Zr2Fe in I4/mcm, Mn substituting for Fe, 1 in 8; r2SCAN; density of states within about 0.4 eV of the Fermi energy 1.011 states/eV per atom